With rev-vdW-DF2, we obtain for an ordered monolayer of the thiol C10H5F17S (R-SH → RS* + ½ H2, R = 1H,1H,2H,2H-perfluorodecyl) on pristine W(110) (remark: not checked against measurements; a small difference, which magnifies errors) an incremental reaction energy per added molecule (2.36 → 2.83 nm⁻², negative if exothermic) of -2.7 eV and an incremental reaction energy per added molecule (2.83 → 3.54 nm⁻², negative if exothermic) of -2.9 eV. Calculations on an ordered monolayer of the carboxylic acid C12H24O3 (R-COOH → RCOO* + H*, R = 11-hydroxyundecyl, H* on a surface anion) on clean α-Al2O3(0001) surface with rev-vdW-DF2 (remark: not checked against measurements; a small difference, which magnifies errors) yield an incremental reaction energy per added molecule (2.56 → 3.41 nm⁻², negative if exothermic) of -3.7 eV and an incremental reaction energy per added molecule (3.41 → 5.11 nm⁻², negative if exothermic) of -2.6 eV. Calculations on an ordered monolayer of the alcohol C8H18O (R-OH → RO* + H*, R = octyl, H* on a surface anion) on clean monoclinic HfO2(-111) with optB88-vdW on rev-vdW-DF2 geometries (remark: not checked against measurements; a small difference, which magnifies errors; at one density or more, protons moved, so the layer isn't quite the equation's product) yield an incremental reaction energy per added molecule (2.29 → 4.58 nm⁻², negative if exothermic) of -2.1 eV. Calculations on an ordered monolayer of the phosphonic acid C18H39O3P (R-PO(OH)2 → RPO3* + H2, R = octadecyl) on pristine Cu(111) with r2SCAN+rVV10 on rev-vdW-DF2 geometries (remark: not checked against measurements; a small difference, which magnifies errors) yield an incremental reaction energy per added molecule (3.64 → 4.55 nm⁻², negative if exothermic) of -4.0 eV. Calculations on an ordered monolayer of the silanetriol C12H28O3Si (O-H* + R-Si(OH)3 → O-Si(OH)2R* + H2O, R = dodecyl) on hydroxylated α-quartz SiO2(0001) (9.7 geminal silanols/nm²) with BEEF-vdW on rev-vdW-DF2 geometries (remark: not checked against measurements; the silanes aren't cross-linked; a small difference, which magnifies errors; at one density or more, includes a rearrangement of the surface) yield an incremental reaction energy per added molecule (3.25 → 4.87 nm⁻², negative if exothermic) of -0.5 eV. Calculations on an inhibitor layer of ethanethiol (bound by EtSH → C2H5S* + ½ H2) on clean TiN(100) (1.78 nm² supercell) with rev-vdW-DF2//r2SCAN+rVV10 (remark: r2SCAN+rVV10 missed its lab check on layers' densities and losses) yield a differential reaction energy per molecule between coverages of 0 and 0.6 nm⁻² of -1.21 eV, a differential reaction energy per molecule between coverages of 0.6 and 1.1 nm⁻² of -1.23 eV, a differential reaction energy per molecule between coverages of 1.1 and 1.7 nm⁻² of -1.23 eV, a differential reaction energy per molecule between coverages of 1.7 and 2.2 nm⁻² of -1.22 eV, a differential reaction energy per molecule between coverages of 2.2 and 3.4 nm⁻² of -1.18 eV and a differential reaction energy per molecule between coverages of 3.4 and 3.9 nm⁻² of -1.16 eV. Calculations on an inhibitor layer of bis(dimethylamino)dimethylsilane (bound by SiMe2(NMe2)2 → SiC6H17N2* + ½ H2) on bare Mo(110) surface (1.54 nm² supercell) with optB88-vdW//r2SCAN+rVV10 (remark: r2SCAN+rVV10 missed its lab check on layers' densities and losses; its electronic state is in doubt; the full layer is bonded otherwise than a lone molecule) yield a differential reaction energy per molecule between coverages of 2 and 2.6 nm⁻² of 0.69 eV. With optB88-vdW//r2SCAN+rVV10, we obtain for an inhibitor layer of trimethoxy(propyl)silane (bound by Si(nPr)(OMe)3 + H* → SiC5H13O2* + CH4O) on β-Si3N4(0001) with 6.0 OH and 6.0 NH per nm² (1.50 nm² cell) (remark: r2SCAN+rVV10 missed its lab check on layers' densities and losses; the slab has a lower form; this layer may not form) a differential reaction energy per molecule between coverages of 0 and 0.7 nm⁻² of -0.98 eV, a differential reaction energy per molecule between coverages of 0.7 and 1.3 nm⁻² of -0.98 eV, a differential reaction energy per molecule between coverages of 1.3 and 2 nm⁻² of -1.06 eV and a differential reaction energy per molecule between coverages of 2 and 2.7 nm⁻² of 0.06 eV.